DFT results

| Compound | Case | Method | Remark | Result |
|---|---|---|---|---|
| amorphous SiO2 with 4.1×10¹⁴ OH/cm² | reaction [C8H11O2Si]* + Ru(tmm)(CO)3 → [C8H11O2Si]Ru(tmm)(CO)2* + CO (Ru(tmm)(CO)3 = tricarbonyl(trimethylenemethane)ruthenium) at a full inhibitor layer of trimethoxy(phenyl)silane (bound by SiPh(OMe)3 + H* → SiC8H11O2* + CH4O; 2.1 per nm²), less one molecule per cell,, 1.45 nm² surface unit cell, gas-phase pressure of 10 Pa | transition-state theory on ωB97M-V//r²SCAN+rVV10 | not checked against measurements; an unconfirmed saddle; one patch of a glass that a learned potential made; the reference layer relaxed to a lower form; the separated products may be too high; the slab has a lower form; with estimated vibrations | lg(r_net / s⁻¹) per site, competing pathways excluded, T = 150 °C -19.7; lg(r_net / s⁻¹) per site, competing pathways excluded, T = 250 °C -16.3; lg(r_net / s⁻¹) per site, competing pathways excluded, T = 350 °C -13.9 |
| bare TiN(100) | reaction Hhfac → hfac* + H* (by O-H scission, with the H going to the surface's N; Hhfac = hexafluoroacetylacetone (enol)), 1.16 nm² cell, gas at 10 Pa | transition-state theory on optB88-vdW//r²SCAN+rVV10 | r2SCAN+rVV10 missed its lab check on sticking probabilities; the product can fall back, so it assumes a further step that takes 1 s | lg(r_net / s⁻¹) per site, competing pathways excluded, T = 150 °C -5.8; lg(r_net / s⁻¹) per site, competing pathways excluded, T = 250 °C -4.9; lg(r_net / s⁻¹) per site, competing pathways excluded, T = 350 °C -4.3; lg(r_net / s⁻¹) per site, competing pathways excluded, T = 450 °C -3.8 |
| clean C54-TiSi2(001) | reaction Hf(NMe2)4 → C8H23HfN4* + H* (by C-H scission; Hf(NMe2)4 = tetrakis(dimethylamido)hafnium) at a full inhibitor layer of trimethoxy(propyl)silane (bound by Si(nPr)(OMe)3 → SiC5H13O2* + CH3O*; 1.3 per nm²), 1.57 nm² surface unit cell, gas-phase pressure of 10 Pa | transition-state theory on optB88-vdW//r²SCAN+rVV10 | not checked against measurements; an unconfirmed saddle; assumes that the H is carried off; the slab has a lower form; with estimated vibrations | lg(r_net / s⁻¹) per site, competing pathways excluded, T = 150 °C -7.9; lg(r_net / s⁻¹) per site, competing pathways excluded, T = 250 °C -7.7; lg(r_net / s⁻¹) per site, competing pathways excluded, T = 350 °C -7.6 |
| bare W(110) slab | reaction Mo(cht)(CO)3 → Mo(cht)(CO)3* (between the inhibitors; Mo(cht)(CO)3 = tricarbonyl(cycloheptatriene)molybdenum) at a full inhibitor layer of bis(dimethylamino)dimethylsilane (bound by SiMe2(NMe2)2 → SiC4H12N* + C2H6N*; 1.3 per nm²), 1.48 nm² surface unit cell, gas-phase pressure of 10 Pa | transition-state theory on optB88-vdW//r²SCAN+rVV10 | not checked against measurements; from a constrained structure, not a true saddle; the inhibitors move aside, over an unknown barrier; the top may be a constrained point on the way into the layer; with estimated vibrations | lg(r_net / s⁻¹) per site, competing pathways excluded, T = 150 °C -19.6; lg(r_net / s⁻¹) per site, competing pathways excluded, T = 250 °C -16.8; lg(r_net / s⁻¹) per site, competing pathways excluded, T = 350 °C -14.8 |
| bare Ru(0001) slab | reaction [C8H10N]* + Hf(NMe2)4 → NMe2* + [C8H10N]Hf(NMe2)3* (Hf(NMe2)4 = tetrakis(dimethylamido)hafnium) at a full inhibitor layer of N,N-dimethylaniline (bound by PhNMe2 → C8H10N* + ½ H2; 1.9 per nm²), 1.57 nm² surface unit cell, gas-phase pressure of 10 Pa | transition-state theory on optB88-vdW//r²SCAN+rVV10 | not checked against measurements; a structure isn't fully relaxed; from a constrained structure, not a true saddle; the final products' energy is unknown; with estimated vibrations | lg(r_net / s⁻¹) per site, competing pathways excluded, T = 150 °C -46.2; lg(r_net / s⁻¹) per site, competing pathways excluded, T = 250 °C -38.6; lg(r_net / s⁻¹) per site, competing pathways excluded, T = 350 °C -33.5 |
| a-Si3N4 slab terminated by NH2 (4.3 nm⁻²) and NH (4.3 nm⁻²) | reaction RuO4 → RuO4* (in which the surface's Si-N bond parts) at a full inhibitor layer of butylamine (bound by BuNH2 → C4H11N*; 1.7 per nm²), less one molecule per cell,, 1.16 nm² surface unit cell, gas-phase pressure of 10 Pa | transition-state theory on rev-vdW-DF2//r²SCAN+rVV10 | not checked against measurements; a lower path may exist; from a constrained structure, not a true saddle; its edge-sharing tetrahedra may be unusually reactive; one patch of a glass that a learned potential made; other bonds change too; the adsorbed precursor is ionized, so this holds only at about one per cell; the slab has a lower form; with estimated vibrations | lg(r_net / s⁻¹) per site, competing pathways excluded, T = 150 °C -20.2; lg(r_net / s⁻¹) per site, competing pathways excluded, T = 250 °C -16.2; lg(r_net / s⁻¹) per site, competing pathways excluded, T = 350 °C -13.4 |
| bare Mo(110) slab | reaction Hf(NEtMe)4 → C12H31HfN4* + H* (by C-H scission; Hf(NEtMe)4 = tetrakis(ethylmethylamido)hafnium), 1.12 nm² surface unit cell, gas-phase pressure of 10 Pa | transition-state theory on rev-vdW-DF2//r²SCAN+rVV10 | this method missed its lab check on sticking probabilities; crowded by its periodic images | lg(r_net / s⁻¹) per site, competing pathways excluded, T = 150 °C 4.1; lg(r_net / s⁻¹) per site, competing pathways excluded, T = 250 °C 4.1; lg(r_net / s⁻¹) per site, competing pathways excluded, T = 350 °C 4.0; lg(r_net / s⁻¹) per site, competing pathways excluded, T = 450 °C 4.0 |
| amorphous HfO2 with 6.7×10¹⁴ OH/cm² | reaction O-H* + MoCl5 → O-MoCl4* + HCl at a full inhibitor layer of acetic acid (bound by AcOH + OH* → C2H3O2* + H2O; 6.7 per nm²), less one molecule per cell,, 1.19 nm² surface unit cell, gas-phase pressure of 10 Pa | transition-state theory on r²SCAN+rVV10 | not checked against measurements; a surface atom is drawn up, over an unknown barrier; from a constrained structure, not a true saddle; one patch of a glass that a learned potential made; other bonds change too; with estimated vibrations | lg(r_net / s⁻¹) per site, competing pathways excluded, T = 250 °C -16.3; lg(r_net / s⁻¹) per site, competing pathways excluded, T = 400 °C -13.1; lg(r_net / s⁻¹) per site, competing pathways excluded, T = 550 °C -11.0 |
| amorphous Al2O3 with 7.2×10¹⁴ OH/cm² | reaction OH* + aniline → NHPh* + H2O, 1.11 nm² surface unit cell, gas-phase pressure of 10 Pa | transition-state theory on optB88-vdW//r²SCAN+rVV10 | r2SCAN+rVV10 missed its lab check on sticking probabilities; one patch of a glass that a learned potential made; the slab has a lower form | lg(r_net / s⁻¹) per site, competing pathways excluded, T = 150 °C -5.0; lg(r_net / s⁻¹) per site, competing pathways excluded, T = 250 °C -2.1; lg(r_net / s⁻¹) per site, competing pathways excluded, T = 350 °C -1.8; lg(r_net / s⁻¹) per site, competing pathways excluded, T = 450 °C -1.7 |
| bare Cu(111) slab | reaction [C5H4N]* + Hf(NMe2)4 → NMe2* + [C5H4N]Hf(NMe2)3* (Hf(NMe2)4 = tetrakis(dimethylamido)hafnium) at a full inhibitor layer of pyridine (bound by pyridine → C5H4N* + ½ H2; 4.7 per nm²), 1.48 nm² surface unit cell, gas-phase pressure of 10 Pa | transition-state theory on rev-vdW-DF2//r²SCAN+rVV10 | not checked against measurements; a surface atom is drawn up, over an unknown barrier; from a constrained structure, not a true saddle; the final products' energy is unknown; with estimated vibrations | lg(r_net / s⁻¹) per site, competing pathways excluded, T = 150 °C -33.1; lg(r_net / s⁻¹) per site, competing pathways excluded, T = 250 °C -27.8; lg(r_net / s⁻¹) per site, competing pathways excluded, T = 350 °C -24.2 |